Computed values

r2SCAN run on Ce-Pd-Sn compound Ce4Pd12Sn25 (Im-3) finished: volume = 23.1 Å³/atom
r2SCAN run on Pd-Pt-In compound Pd3PtIn2 (Cmmm) finished: computed band gap with spin-orbit coupling = 0.00 eV
r2SCAN run on KLi6ZrO6 (potassium lithium zirconium oxide) (R-3m) finished: nearest neighbours (Li–O) = 1.94 Å, nearest neighbours (Zr–O) = 2.11 Å, nearest neighbours (K–Li) = 2.99 Å
r²SCAN+rVV10 shifted to the HSE06 gap run on C20H14N4 (P-1) finished: refractive index at 589 nm (at 40° from a) = 1.69, refractive index at 589 nm (at 38° from b) = 2.22, refractive index at 589 nm (at 20° from c) = 2.32